First-principles data

## gas-phase oxidative addition of HBr to Rh(Me-amd)(CO)2 to give RhH(Me-amd)Br(CO)2, Me-amd: N,N'-dimethylacetamidinate
PBE0-D3(BJ)//ωB97X-D3(BJ) results
remark: the same calculation in ωB97M-V missed its lab check on activation energies
activation enthalpy at 298 K relative to the separated reactants on the singlet surface: 27.1 kJ/mol

## (2×1)-reconstructed Si(100) surface with one Si–OH and one Si–H per dimer, all Si–OH on the same side of the row, C atom (in a molecule with no bond to the surface; bonded to H and 2 C; one of 5 alike) of intact adsorbed aniline, surface coverage 0.85 nm⁻²
PBEsol ΔSCF on r2SCAN+rVV10 geometries results
remark: not checked against measurements; the surface is metastable, as it has a lower form
C 1s XPS binding-energy shift w.r.t. C bonded to H and 2 C in gas-phase benzenamine, averaged over 5 such atoms: -0.74 eV